DFT results

[r2SCAN+rVV10] CuC4N10H10Br2 in P-1: electron effective mass me* at 7° to [11̄0] = 11 m₀, effective mass of electrons at an angle of 7° to the crystallographic c axis = 20 m₀
[DFT-r2SCAN] CrRh₆Cu in P4/mmm, no. 123: V/N = 13.4 Å3/atom
[r2SCAN+U] TiGeVO₆ in P4₂nm, no. 102: hole effective mass in the ab plane = 13 m₀, effective mass of holes in the c direction = 3.6 m₀
[DFT-r2SCAN] Ag₃Zn₂In in Pmmn, no. 59: B0 = 88 GPa
[DFT-r2SCAN] Y8As3Se5 in R-3m: elastic stiffness C11 = 146 GPa, elastic stiffness C12 = 41.0 GPa, elastic stiffness C13 = 57.4 GPa, elastic stiffness C33 = 123 GPa, elastic stiffness C44 = 67.8 GPa, elastic stiffness C14 = -23.2 GPa
[r2SCAN+rVV10] C13H14O7 in C2/c: dNN(H–O) = 0.97 Å, dNN(C–H) = 1.08 Å, dNN(C–O) = 1.28 Å, nearest-neighbour C–C distance = 1.37 Å
[r2SCAN+rVV10] AlPSe3S in P1: shear modulus G = 16.8 GPa, modulus of elasticity = 41.6 GPa, transverse contraction ratio = 0.24, mass density = 3.63 g/cm^3, bulk modulus = 25.5 GPa, elastic anisotropy index Aᵁ = 2.9
[DFT-r2SCAN] CeNi₃In₆ in Pmmn, no. 59: average Bader volume per Ce atom = 22.8 Å^3, average Bader volume per Ni atom = 15.2 Å^3, average Bader volume per In atom = 21.8 Å^3